Simulation summary

PBE+D3 gives an isolated sheet of silicon disulfide (P2$_1$/c, no. 14) (layer count 1) a cleaving energy of 0.3 J/m^2.

r2SCAN+rVV10 gives an isolated sheet of 1T-chromium ditelluride (P$\bar{3}$m1, no. 164) (number of layers: 2) a cleaving energy of 0.5 J/m^2.